Simulation summary

When a pair made of H in an interstitial position and Ga-site Li (H(i)–Li(Ga)) in beta-Ga2O3 (charge 0, at a 4-fold site of Ga, C1 symmetry, local vibrational mode: the 2nd highest of 2, a bend or wag of H across its bond to O) is calculated with DFT (r2SCAN) (remark: a nearby empty level may soften the modes too much; may lie within the host's longitudinal optical band), the isotope shift of the harmonic wavenumber (⁶Li in place of ⁷Li at the defect's Li) is 4.7 cm-1.
When a pair made of P-site O and P-site C (O(P)–C(P)) in ZB InP (charge 0, Cs symmetry, local vibrational mode: the 6th highest of 6, in a phonon gap) is calculated with DFT (r2SCAN) (remark: its lab check passed, but had no case like this; the structure may be metastable in r2SCAN), the isotope shift of the harmonic wavenumber (¹⁸O in place of ¹⁶O at the defect's O) is -9.9 cm-1.
When Si on La's site next to a vacancy of O in hexagonal La2O3 in P-3m1 (charge +2, at a 6-fold site of O, C1 but nearly Cs symmetry, local vibrational mode: the highest of 4) is calculated with DFT (r2SCAN) (remark: its lab check passed, but had no case like this), the isotope shift of the harmonic wavenumber (³⁰Si in place of ²⁸Si at the defect's Si) is -13.5 cm-1.
We ran DFT (r2SCAN) on O on C's site next to interstitial H in 3C-SiC in F-43m (3C polytype, charge +1, C2v symmetry, local vibrational mode: the highest of 3) and found that its isotope shift of the harmonic wavenumber (D in place of the defect's H) is -518.6 cm-1 and its harmonic H/D wavenumber ratio (D in place of the defect's H) is 1.390.